According to B3LYP-D4/C-PCM with 12 explicit outer waters, the aqueous [Ga(C7H6N2)(OH)(H2O)4]²⁺ ion (octahedral, singlet, ligand bound by 1 ring N, protonated at ring N; ligand, in any protonation state: benzimidazole) has an average distance between Ga and the coordinating ring N of the ligand of 2.031 angstrom, an average Ga–O(hydroxide) bond length of 1.911 angstrom, a mean Ga–O(aqua) distance of 2.046 angstrom, a number of hydrogen bonds donated to outer-sphere water molecules of 8 and a number of hydrogen bonds accepted from outer-sphere water molecules of 3.